A carbon-for-oxygen substitution paired with a nitrogen-for-oxygen substitution in monoclinic hafnium(IV) oxide was studied in HSE06 (remark: C_O–N_O(+7) may not be converged; the host may rearrange around C_O–N_O(+5); a level of C_O–N_O may be missing), where its trap level Et − Ev (7+/5+) equals 0.23 eV and its trap depth Ec − Et (7+/5+) equals 5.46 eV.
Within r2SCAN, an oxygen-for-carbon substitution paired with hydrogen in an interstitial position in 4H-carborundum (P6₃mc, no. 186) is found to have a trap level Et − Ev (3+/1+) of -0.04 eV and a trap level Et − Ev (1+/1-) of 2.52 eV.